Computed values

triclinic AuGd3O6 in #2 / r²SCAN / elastic shear modulus 62 GPa / Young's modulus 162 GPa
hexagonal Ni3Sn / GGA-PBEsol / elastic shear modulus 76 GPa / Young's modulus 202 GPa
orthorhombic AlCo2Y2 in #71 / r²SCAN / elastic shear modulus 36 GPa / Young's modulus 95 GPa
tetragonal Ag2AlBO4 in #82 / r²SCAN / elastic shear modulus 46 GPa / Young's modulus 127 GPa